First-principles data

When O5TiU (#57) is calculated with r2SCAN+rVV10, the total magnetic moment per atom is 0.0 μB/atom.
We ran DFT (PBE) on As5RbTh4 (#166) and found that its mean atomic volume is 30 Å³/atom.